Compound & Symmetry & Case & Theory & Remark & Result & measured \\
\hline
Pb3Te4 & R-3m & - & rev-vdW-DF2 & - & volume 34.3 A^3/atom & - \\
HgFe & P4/mmm & - & GAM & not the ground state; doubtful & density of electronic states g(E) within roughly 0.4 eV on either side of the Fermi level 1.788 states/eV per atom; maximum atom-resolved spin moment 3.137 Bohr magnetons; magnetocrystalline anisotropy energy (positive for an easy axis) -0.003 meV/atom; magnetocrystalline anisotropy energy per unit volume (positive values favor an easy axis) -0.029 MJ/m³; element-resolved orbital moment for the most magnetic element 0.171 Bohr magnetons & - \\
CoK2Te2 & Ibam & FM spin arrangement & BLYP & doubtful: it includes the strain energy of another functional's geometry & formation energy per atom -0.62 eV per atom & - \\
Ca6Eu & R-3 & - & r2SCAN & - & volume 43.3 A^3/atom & - \\
Mg2BaP2O8 & P-3 & -3% equibiaxial strain in (0001), other strain components zero & r2SCAN & - & strain energy 17.60 meV/atom; mean in-plane stress σ∥ (positive = tensile) -6.041 GPa & - \\
Ga5H9 & I4mm & - & rev-vdW-DF2 & doubtful & a-axis lattice constant 8.673 Å; unit-cell parameter c 6.110 Å & - \\
SnCdAg2S2Se2 & Aem2 & - & r2SCAN & - & relative energy vs. Fmm2 ordering 85.89 meV/atom & - \\
bismuth disulfide & C2/m & uniaxial strain ε = -1.6% along [001] & r2SCAN+D3(BJ) & - & distance from Bi to its farthest first-shell neighbor 3.386 Å; avg. transverse strain εT 0.232 % & - \\
PtSe5SF2 & P1 & - & HSE06 & - & computed bandgap energy 1.72 eV & - \\
PbGe3SSe3 & Cm & -1.5% uniaxial strain along [010] & HSE06 & - & volume 24.5 A^3/atom & - \\
Sn2WS4Se2 & P3m1 & in the unit cell of WV2S4Se2 & LDA & - & density of electronic states g(E) within roughly 0.2 eV on either side of the Fermi level 0.215 states/eV per atom & - \\
germanium-III & - & - & HSE06 & - & a-axis lattice constant 5.928 Å; unit-cell parameter c 7.062 Å; mass per unit volume 5.831 g cm⁻³; average distance from each atom to its closest neighbor 2.481 Å; minimum distance from Ge to its nearest neighbors 2.481 Å; distance from Ge to its farthest first-shell neighbor 2.508 Å & a = 5.93, c = 6.98 Å (st12), density = 5880 kg/m³, or 5.88 g/cm³ (γ, tP12, metastable, decompressed from high pressure) \\
Zn2Al2Au2Sc3 & Cm & - & HSE06 & - & volume 18.2 A^3/atom & - \\
K4Na2PBi & P-6m2 & - & sX-LDA & - & volume 33.2 A^3/atom & - \\
Mn6FeCo5 & Immm & - & MEAM (force field) & - & frequency of the lowest Γ-point optical mode (negative values denote imaginary frequencies) -29.47 cm^-1 & - \\
CuPdAsO & P4/nmm & biaxial ε∥ = +1.5%, (001) plane & r2SCAN & - & density of electronic states g(E) within roughly 0.2 eV on either side of the Fermi level 0.521 states/eV per atom; mean in-plane stress σ∥ (positive = tensile) 3.200 GPa & - \\
TiCo2Ga & Fm-3m & - & GAM & - & Debye temperature from elastic wave velocities 526.8 K & - \\
SrCo2SiGe & I4mm & on the lattice of SrRh2SiGe & PBEsol+SOC & - & magnetic moment 0.11 μB per atom & - \\
CrGeAl2 & I4/mmm & [100], [001] shear strain component = +5.4% & PBEsol & - & average distance from each atom to its closest neighbor 2.642 Å; minimum distance from Al to its nearest neighbors 2.633 Å; distance from Al to its farthest first-shell neighbor 2.848 Å & - \\
Hf2TiSiO8 & Cmm2 & -3% biaxial strain in the (001) plane, other dimensions held & LDA & - & hole conductivity effective mass (directional harmonic mean) 2.039 mₑ & - \\
MnCo2Al4 & R-3m & - & r2SCAN & - & density of electronic states g(E) within roughly 0.2 eV on either side of the Fermi level 0.365 states/eV per atom; spin polarisation near the Fermi level -27.07 %; maximum atom-resolved spin moment 3.264 Bohr magnetons; element-resolved orbital moment for the most magnetic element 0.013 Bohr magnetons & - \\
Sn4SSe3 & C2/m & -2.4% uniaxial strain along [001], other dimensions held & r2SCAN & - & strain energy 4.808 meV/atom; uniaxial stress (tension positive) -2.391 GPa & - \\
ZnGaFe & Pmmm & - & LDA & - & magnetic moment 0.34 μB per atom & - \\
ordered V2In0.5Al0.5C & P-6m2 & - & HSE06 & - & density of electronic states g(E) within roughly 0.2 eV on either side of the Fermi level 0.434 states/eV per atom & - \\